First-principles data

Compound & System & Theory & Result \\
\hline
B(CH$_3$)$_3$ + CH$_3$CH$_2$OH → B(CH$_3$)$_2$(OCH$_2$CH$_3$) + CH$_4$ protolysis transition state in the gas phase & on the singlet surface & ωB97X-D3(BJ) & B-C distance (breaking bond) 1.82 Å; B-C Mayer bond order (breaking bond) 0.73; H-O distance (breaking bond) 1.23 Å; H-O Mayer bond order (breaking bond) 0.42; B-O distance (forming bond) 1.61 Å; B-O Mayer bond order (forming bond) 0.69 \\
homogeneous gas-phase protolytic reaction between B(CH$_3$)(NH$_2$)$_2$ and NH$_3$ producing B(NH$_2$)$_3$ and CH$_4$ & - & ωB97X-D3(BJ) & B-C distance (reacting bond in the first reactant) 1.59 Å; B-C Mayer bond order (reacting bond in the first reactant) 1.17; Hirshfeld charge on the B in the first reactant 0.18 e; H-N distance (reacting bond in the second reactant) 1.01 Å; H-N Mayer bond order (reacting bond in the second reactant) 1.00 \\
the reactant complex of the gas-phase ligand exchange InH2(CH3) + BH3 → InH3 + BH2CH3 & singlet & ωB97X-D3(BJ) & B-C distance (bond that the reaction forms) 3.71 Å; B-C Mayer bond order (bond that the reaction forms) 0.00 \\
B(CH$_3$)$_3$ + HI → BI(CH$_3$)$_2$ + CH$_4$ protolysis transition state in the gas phase & on the singlet surface & ωB97X-D3(BJ) & B-C distance (breaking bond) 1.72 Å; B-C Mayer bond order (breaking bond) 0.83; H-I distance (breaking bond) 1.86 Å; H-I Mayer bond order (breaking bond) 0.49; B-I distance (forming bond) 2.60 Å; B-I Mayer bond order (forming bond) 0.50 \\